First-principles data

According to r2SCAN+rVV10, ZrSeS/PtSeS bilayer has a binding energy per unit area of 14.1 meV/Å², a d_int of 3.28 Å and an interfacial dipole step ΔV of -0.0139 eV.
At the r2SCAN+rVV10 with HSE06 band edges level, KF (100) on top of CdCN2 (01-12) shows a valence-band offset (KF minus CdCN2) of -2.96 eV and a conduction-band offset (KF minus CdCN2) of 1.84 eV.
At the r2SCAN+rVV10 level, P63/mmc Al5C3N(0001) on Fd-3m Ge(111), fit 2 shows a work of separation of 0.961 J m⁻², a shortest interatomic distance across the interface of 2.18 Å and an interface dipole barrier of -1.48 eV.
At the r2SCAN+rVV10 with HSE06 band edges level, SrS (100) on top of RuSe2 (100) shows a valence-band offset (SrS minus RuSe2) of -0.249 eV and a conduction-band offset (SrS minus RuSe2) of 1.94 eV.
According to r2SCAN+rVV10, the VB (111)/Ba4As2O (001) interface has a shortest interatomic distance across the interface of 2.12 Å and an interface dipole barrier of 2.65 eV.
According to r2SCAN+rVV10, the V3Sb (110)/PtGe2 (010) interface, fit 2 has a work of separation of 4.55 J m⁻², a shortest interatomic distance across the interface of 2.38 Å and a contact potential difference Φ(V3Sb) − Φ(PtGe2) of -0.867 eV.
According to r2SCAN+rVV10, the ScSe (100)/CaCl2 (110) interface (remark: this method failed a lab check: work of separation) has a work of separation of 0.465 J m⁻².
At the r2SCAN+rVV10 level, Ni (100)/1L α-In2Se3 (octahedral In down) (remark: the sheet didn't stay whole) shows an energy per unit area to separate the interface into unrelaxed slabs of 4.70 J m⁻², an interlayer spacing at the contact of 1.57 Å, a WF of the contact of 5.09 eV and a change in vacuum level upon adsorption of the 2D material of -0.835 eV.
According to r2SCAN+rVV10, the hexagonal Co (10-10)/LaOF (101) interface has a shortest interatomic distance across the interface of 1.96 Å and an interface dipole barrier of 1.42 eV.
At the r2SCAN+rVV10 level, P6/mmm YSi2(10-10) on I-42d CuInTe2(103), fit 3 (remark: this method failed a lab check: work of separation) shows a work of separation of 1.05 J m⁻².
According to r2SCAN+rVV10, Fm-3m Rh(110) on Fm-3m Au(100), fit 3 has a work of separation of 3.25 J m⁻², a shortest interatomic distance across the interface of 2.67 Å and a contact potential difference Φ(Rh) − Φ(Au) of -0.583 eV.
According to r2SCAN+rVV10, Pb(111) on GeO2(110) (rutile structure) (remark: this method failed a lab check: a work of adhesion's change between two substrates) has a work of separation of 0.650 J m⁻², a W_ad (capped at 2γ_metal) of 0.648 J m⁻² and a contact angle of 66.9 deg.
At the r2SCAN+rVV10 level, P63/mmc BN(0001) on Pm-3m BaSnO3(100) shows a work of separation of 0.654 J m⁻², a shortest interatomic distance across the interface of 1.54 Å and an interface dipole barrier of -0.262 eV.
At the r2SCAN+rVV10 with HSE06 band edges level, C2/m Nb2Se(001) on P-3m1 ZrS2(0001) (remark: this method failed a lab check: a barrier's change between two metals on one substrate) shows an n-type barrier height of 0.225 eV and a p-type barrier height of 1.45 eV.
According to r2SCAN+rVV10, the YN (100)/GaP (100) interface has a work of separation of 1.20 J m⁻², a shortest interatomic distance across the interface of 1.97 Å and an interface dipole barrier of -1.86 eV.
According to r2SCAN+rVV10, BiOCl/WSe2 bilayer has a binding energy per unit area of 14.1 meV/Å², a d_int of 3.41 Å and an interfacial dipole step ΔV of -0.0269 eV.
At the r2SCAN+rVV10 level, Pm-3m BaZrO3(110) on I-43d Sc4C3(110) shows a shortest interatomic distance across the interface of 1.97 Å.
According to r2SCAN+rVV10, I4/mmm In(110) on Pm-3m FeNi3(110), fit 2 has a work of separation of 2.86 J m⁻², a shortest interatomic distance across the interface of 2.58 Å and a contact potential difference Φ(In) − Φ(FeNi3) of -0.243 eV.
According to DFT-r2SCAN, LaTc2Ge2 (I4/mmm) has a total magnetic moment per atom of 0.48 Bohr magnetons per atom.
At the r2SCAN+rVV10 with HSE06 band edges level, CsPbCl3 (100) on top of tetragonal BaTiO3 (100) shows a valence-band offset (CsPbCl3 minus BaTiO3) of 2.66 eV and a conduction-band offset (CsPbCl3 minus BaTiO3) of 0.929 eV.
According to r2SCAN+rVV10, the FePt (100)/GdGaO3 (100) interface, fit 3 (remark: this method failed a lab check: work of separation) has a work of separation of 1.83 J m⁻².
According to r2SCAN+rVV10 with HSE06 band edges, ZnSnF6 (01-12) on top of LiB3O5 (210) has a valence-band offset (ZnSnF6 minus LiB3O5) of -1.95 eV and a conduction-band offset (ZnSnF6 minus LiB3O5) of -4.04 eV.
At the r2SCAN+rVV10 with HSE06 band edges level, the RhSi (100)/AlSb (110) interface (remark: this method failed a lab check: a barrier's change between two metals on one substrate) shows an n-type barrier height of 1.07 eV and a p-type barrier height of 0.484 eV.
According to r2SCAN+rVV10, P-3m1 HfSe2(0001) on P41212 TeO2(101), fit 2 has a work of separation of 0.241 J m⁻², a shortest interatomic distance across the interface of 3.23 Å and an interface dipole barrier of -0.121 eV.